DFT results

Task: estimate the AM05 result for hcp Y in P63/mmc.
Answer: density of states within about 0.2 eV of the Fermi energy 1.936 states/eV per atom and ⟨vF⟩ 2.663 10⁵ m/s

Q: What does DFT-PBE give for TaMoN in P3m1?
A: The density of states within about 0.2 eV of the Fermi energy is 0.612 states/eV per atom and the ⟨vF⟩ is 5.552 10⁵ m/s.

Q: What does AM05 give for omega-phase zirconium?
A: The density of states within about 0.2 eV of the Fermi energy is 0.960 states/eV per atom and the ⟨vF⟩ is 3.371 10⁵ m/s.

Task: estimate the DFT (LDA) result for Li₂AuGa in F-43m.
Answer: density of states within about 0.2 eV of the Fermi energy 0.288 states/eV per atom, ⟨vF⟩ 10.62 10⁵ m/s, shear modulus (VRH average) 33.66 GPa, isotropic Young's modulus in the Voigt–Reuss–Hill (VRH) scheme 88.41 GPa, elastic constant C11 95.81 GPa and elastic constant C12 70.34 GPa

Q: What does PBE+SOC give for B1 hafnium(III) nitride (under an applied pressure of 3 GPa)?
A: The density of states within about 0.2 eV of the Fermi energy is 0.298 states/eV per atom and the ⟨vF⟩ is 10.84 10⁵ m/s.

Q: What does DFT (LDA) give for β-tin Ge in I41/amd?
A: The density of states within about 0.2 eV of the Fermi energy is 0.376 states/eV per atom, the ⟨vF⟩ is 13.88 10⁵ m/s and the energy relative to the lonsdaleite phase is 152.5 meV per atom.

Q: What does r2SCAN+SOC give for HfWMoC2 in R3m (on the lattice of TiWMoC2)?
A: The density of states within about 0.2 eV of the Fermi energy is 0.595 states/eV per atom.

Q: What does DFT (LDA) give for SrCd2Ge2 in I4/mmm?
A: The density of states within about 0.2 eV of the Fermi energy is 0.404 states/eV per atom.

Task: estimate the DFT-PBEsol result for TiSb2 in I4/mcm (+1.5% biaxial strain in the (001) plane, other dimensions held) (remark: doubtful).
Answer: density of states within about 0.2 eV of the Fermi energy 0.292 states/eV per atom

Q: What does DFT (LDA) give for O1-lithium titanium disulfide (+1.6% biaxial strain in (11-20), no Poisson relaxation)?
A: The density of states within about 0.2 eV of the Fermi energy is 0.493 states/eV per atom, the ⟨vF⟩ is 3.857 10⁵ m/s, the E_strain is 4.064 meV per atom and the ⟨σ∥⟩ (tension positive) is 2.760 GPa.

Q: What does optB88-vdW give for Rb in Im-3m?
A: The density of states within about 0.2 eV of the Fermi energy is 0.799 states/eV per atom and the ⟨vF⟩ is 7.589 10⁵ m/s.

Q: What does DFT (LDA) give for Mo₂CAl in P-6m2 (fixed Mo₂CSi cell)?
A: The density of states within about 0.2 eV of the Fermi energy is 0.525 states/eV per atom and the ⟨vF⟩ is 3.888 10⁵ m/s.